With WC, we obtain for Al8IrCoRh2Ru4 (Cmmm) (remark: doubtful: it includes the strain energy of another functional's geometry) a formation energy of -0.8 eV/atom.
With PBEsol, we obtain for the zirconium tantalum carbide ZrTa2C3 (P-3m1) a formation energy of -0.8 eV/atom.
Calculations on AlB3N2Sb2 (Pmm2) with PBEsol (remark: doubtful: it includes the strain energy of another functional's geometry) yield a formation energy of 0.2 eV/atom.
With vdW-DF, we obtain for the barium tungsten selenide Ba3WSe6 (Fm-3m) a formation energy of -1.3 eV/atom.
With PBEsol, we obtain for ScYSi2O7 (C2) a formation energy of -3.3 eV/atom.
With r2SCAN, we obtain for TaSiCSn (P3m1) (remark: doubtful: it includes the strain energy of another functional's geometry) a formation energy of 0.5 eV/atom.
Calculations on KAgIn2Se4 (I-4) with LDA (remark: doubtful: it includes the strain energy of another functional's geometry) yield a formation energy of -0.5 eV/atom.
With SevenNet-l3i5 (machine-learned potential), we obtain for the hafnium zirconium titanium nitride HfZr3Ti2N6 (P-3m1) a formation energy of -1.7 eV/atom.
With r2SCAN, we obtain for the strontium lead titanium oxide SrPbTi2O6 (P4/mmm) a formation energy of -3.0 eV/atom.
With PBE, we obtain for Ge2Sc2S5 (P-3m1) (remark: doubtful: it includes the strain energy of another functional's geometry) a formation energy of -1.1 eV/atom.
With PBEsol, we obtain for the Co-Cu compound CoCu (P6_3/mmc) a formation energy of 0.1 eV/atom.
With PET-OMAD-S (machine-learned potential), we obtain for WMoAl10 (P312) a formation energy of -0.2 eV/atom.
Calculations on LiFeZr2O6 (Amm2) with PBEsol (remark: not the ground state) yield a formation energy of -2.4 eV/atom.
Calculations on Pd2Ni2GeSi3 (Pm) with PBE (remark: doubtful: it includes the strain energy of another functional's geometry) yield a formation energy of -0.4 eV/atom.
Calculations on SnSiGe2 (P31m) with PBEsol yield a formation energy of 0.1 eV/atom.
With PBE, we obtain for Al3Sc2BN6 (P3m1) a formation energy of -1.2 eV/atom.
With LDA, we obtain for CdGa2Bi2 (Cmmm) a formation energy of 0.2 eV/atom.
Calculations on the hafnium carbide Hf8C5 (R-3m) with SCAN yield a formation energy of -0.9 eV/atom.
With PW91, we obtain for the lithium silver chloride LiAgCl2 (R-3m) (remark: doubtful: it includes the strain energy of another functional's geometry) a formation energy of -1.1 eV/atom.
With PBE, we obtain for CuAgClBr (P3m1) (remark: doubtful: it includes the strain energy of another functional's geometry) a formation energy of -0.5 eV/atom.
With PBE+D3(BJ), we obtain for the bismuth tantalum fluoride BiTaF8 (Cmmm) a formation energy of -2.7 eV/atom.
Calculations on the tantalum tungsten nitride Ta3W3N4 (P4mm) with r2SCAN yield a formation energy of -0.8 eV/atom.
With r2SCAN, we obtain for the tantalum vanadium sulfide Ta3VS10 (Pm) (remark: doubtful: it includes the strain energy of another functional's geometry) a formation energy of -0.8 eV/atom.
With LDA, we obtain for the Pd-Sn compound Pd3Sn (Pmmn) (remark: doubtful: it includes the strain energy of another functional's geometry) a formation energy of -0.5 eV/atom.
With WC, we obtain for the yttrium scandium nitride YSc5N6 (P-3m1) (remark: doubtful: it includes the strain energy of another functional's geometry) a formation energy of -2.0 eV/atom.
With PBEsol, we obtain for the ruthenium cobalt silicide RuCo2Si6 (P-3m1) a formation energy of -0.5 eV/atom.
With r2SCAN, we obtain for the Fe-Mn-Ni compound Fe2MnNi (P2/m) (remark: not the ground state; doubtful: it includes the strain energy of another functional's geometry) a formation energy of 0.1 eV/atom.
With LDA, we obtain for NbSrO2Se (P4/mmm) a formation energy of -2.4 eV/atom.
Calculations on the niobium cobalt germanide Nb2Co3Ge (P6_3/mmc) with PBE yield a formation energy of -0.3 eV/atom.
With rev-vdW-DF2, we obtain for Ge2Ga2Te5 (R3m) a formation energy of -0.2 eV/atom.
With PBEsol, we obtain for Zr3V2N5 (Immm) a formation energy of -1.6 eV/atom.
Calculations on SnNbS3Se (P3m1) with r2SCAN (remark: doubtful: it includes the strain energy of another functional's geometry) yield a formation energy of -0.7 eV/atom.